## PbCdTe2 (R-3m), Fe substituting for Pb, 1 in 7
SevenNet-l3i5 (machine-learned potential) results
substitution energy: 1.85 eV